Computed values

1. MoNi (space group P4/mmm): PBE density of states within about 0.2 eV of the Fermi level 1.192 states/eV per atom, mean Fermi velocity 3.670 10⁵ m/s, Drude plasma energy (mean over directions) 6.683 eV, Drude plasma energy (in the basal plane) 7.119 eV, Drude plasma energy (along c) 5.711 eV, resistivity times mean free path, ρλ (mean over directions) 5.560 10⁻¹⁶ Ω m²
2. TiSTe (space group P-6m2): PBEsol density of states within about 0.2 eV of the Fermi level 0.813 states/eV per atom, largest spin moment on one atom 0.000 μB